Calculated properties

- Hf2PtSe3Te3, Br substituting for Se (site 2 of 3) in a sheet, 1 in 9: optB86b-vdW (remark: doubtful: it includes the strain energy of another functional's geometry) energy of substitution -0.85 eV
- LaAl4 (space group I4/mmm): BEEF-vdW DOS near EF (about ±0.4 eV) 0.512 states/eV per atom